[r²SCAN ΔSCF on r²SCAN+rVV10 geometries] bare wurtzite ZnO(10-10), N atom (in FN; bonded to F, and to O of the surface) of reacted NF3 (split into FN (on O) and 2 × F (on Zn)), coverage 0.75 per nm² (remark: not checked against measurements; other products may be lower; less sure, as electrons probably drifted into a level that the hole pulls down; functionals disagree widely): E_B(N 1s) − E_B(N 1s of N bonded to 3 F in gas-phase NF3) = -6.40 eV, N 1s final-state shift (screening part only) vs. N bonded to 3 F in NF3(g) = -4.88 eV
[RPBE ΔSCF on r²SCAN+rVV10 geometries] clean Ta(110), N atom (bonded to 2 C and Si, and to Ta of the surface; one of 2 alike) of intact adsorbed SiMe2(NMe2)2, at a coverage of 0.81/nm² (remark: not checked against measurements; at best metastable, as a reacted form is lower): vacuum-referenced N 1s binding-energy shift (work function of the adsorbate-free surface added) vs. gas-phase SiMe2(NMe2)2 (N bonded to 2 C and Si) = 1.03 eV